{"formula": "amorphous InGaZnO4", "case": "O atom (bonded to 2 In and 1 Ga; 3.17 Å from the defect) at interstitial H (charge +1; as a hydroxyl; nearest metals Zn at 2.5 Å, Ga at 2.5 Å, In at 2.6 Å, In at 3.4 Å and In at 3.4 Å)", "xc": "r2SCAN", "remark": "not checked against measurements; a learned potential made the glass; without the cell's charged background, about 0.2 eV higher per unit of positive charge; with the core hole its sign may differ", "initial-state O 1s core-level binding energy shift relative to the O average in the defect-free film [eV]": -0.30, "initial-state oxygen 1s core-electron binding energy minus that of the same atom without the defect [eV]": 0.04}